Calculations on Ca2SrH4Te (space group P4/mmm, No. 123) with r2SCAN yield a density of 3.44 g/cm³, an energy above competing phases of 68 meV/atom and a cohesive energy of 3.14 eV/atom.
With r²SCAN+U, we obtain for Li3Co2SbO6 (space group C2/m) (remark: the magnetic order is undecided) a magnetic moment of 0.00 μB/atom.
With r2SCAN, we obtain for AlZnV4Nb2 (space group R-3m, No. 166) a magnetic moment of 0.00 μB/atom.
Calculations on Ni2LuSi2 (space group I4/mmm, No. 139) with r2SCAN yield a density of 8.12 g/cm³, a cohesive energy of 5.44 eV/atom and a states at Fermi level of 0.59 per eV per atom.
Calculations on U2Si (space group C2/m, No. 12) (non-spin-polarized) with r2SCAN yield a density of 14.38 g/cm³, a cohesive energy of 5.46 eV/atom and a states at Fermi level of 1.817 per eV per atom.
With r²SCAN+U+rVV10, we obtain for Mn2F5 (space group Pc, No. 7) a magnetic moment of 1.29 μB/atom.
With PBE, we obtain for TlLa3N (space group Pm-3m, No. 221) a density of 7.76 g/cm³, an energy above competing phases of -122 meV/atom, a cohesive energy of 4.82 eV/atom and a states at Fermi level of 0.52 per eV per atom.
Calculations on lithium dititanate (space group P4/nmm, No. 129) with HSE06 yield a volume of 11.2 Å³/atom.
Calculations on GaPd7 (space group P-6m2, No. 187) with PBE yield a shear modulus of 32.8 GPa and a Young's modulus of 92 GPa.
Calculations on UCr4C4 (space group I4/m) (temperature: 1600) with PET-OMat, by classical dynamics at 300 K yield a linear thermal expansion at 300 K in dynamics under a universal potential of 8.2 10⁻⁶/K.
With HSE06, we obtain for LiCuCl2 (space group C2/m) a calculated band gap of 4.62 eV.
With DFT (HSE06), we obtain for CoAgF3 (space group R-3, No. 148) (start: HSE06) a band gap of the HSE06 run from which G0W0 starts of 2.77 eV.